Simulation summary

a collision-limit estimate on ωB97M-V//PBE0-D3(BJ) predicts that the gas-phase reaction AgCl(C2H4) → AgCl + C2H4 (remark: not checked against measurements) has a log10 of the upper limit to the high-pressure-limit rate constant (s⁻¹) at 200 °C of 5.9, a log10 of the upper limit to the high-pressure-limit rate constant (s⁻¹) at 300 °C of 7.9 and a log10 of the upper limit to the high-pressure-limit rate constant (s⁻¹) at 400 °C of 9.2.

a collision-limit estimate on PBE0-D3(BJ) gives the gas-phase reaction [La(NH2)3]2 → 2 La(NH2)3 (remark: not checked against measurements) a log10 of the upper limit to the high-pressure-limit rate constant (s⁻¹) at 200 °C of -4.4, a log10 of the upper limit to the high-pressure-limit rate constant (s⁻¹) at 300 °C of -0.2 and a log10 of the upper limit to the high-pressure-limit rate constant (s⁻¹) at 400 °C of 2.6.

a collision-limit estimate on CCSD(T)//PBE0-D3(BJ) predicts that the gas-phase reaction SnF4(OH2) → SnF4 + H2O (remark: not checked against measurements) has a log10 of the upper limit to the high-pressure-limit rate constant (s⁻¹) at 200 °C of 9.1, a log10 of the upper limit to the high-pressure-limit rate constant (s⁻¹) at 300 °C of 10.3 and a log10 of the upper limit to the high-pressure-limit rate constant (s⁻¹) at 400 °C of 11.2.

a collision-limit estimate on ωB97M(2)//PBE0-D3(BJ) predicts that the gas-phase reaction Co(nacnac)3 → Co(nacnac)2 + nacnac (nacnac: N,N'-dimethyl-2,4-pentanediiminato) (remark: not checked against measurements; the functionals disagree widely; far from the other functionals) has a log10 of the upper limit to the high-pressure-limit rate constant (s⁻¹) at 200 °C of 0.1, a log10 of the upper limit to the high-pressure-limit rate constant (s⁻¹) at 300 °C of 4.4 and a log10 of the upper limit to the high-pressure-limit rate constant (s⁻¹) at 400 °C of 7.4.